First-principles data

Task: estimate the LAK on r²SCAN geometries result for a Ga atom (bonded to 4 O; 2.82 Å from the defect) at an O vacancy holding two H (charge 0; as two H on metals; the missing O was bonded to 2 In, 1 Ga and 1 Zn; nearest metals Ga at 1.7 Å, Zn at 2.0 Å, In at 2.2 Å, In at 2.6 Å and Zn at 3.3 Å) in InGaZnO4 (amorphous, quench rate = 3 K/ps) (remark: such values missed their lab check; a learned potential made the glass).
Answer: nuclear quadrupole coupling constant C_Q of ⁷¹Ga -16.9 MHz